Calculated properties

We ran r2SCAN+rVV10 on tin cluster containing 5 atoms, supported on molybdenum(110) (unreacted adsorbed state) (remark: this method missed its lab check) and found that its energy of the heaped or upright form less the flat-lying form is 1.27 eV.
When Ru_3 cluster on low-cristobalite SiO2(101) with 4.9 single silanol groups per square nanometre (unreacted adsorbed state) is calculated with r2SCAN+rVV10 (remark: this method missed its lab check; may include a change of the surface itself; rests on an intact structure that is metastable against reacting with the surface; the flat form isn't level), the energy of the heaped or upright form less the flat-lying form is -0.27 eV.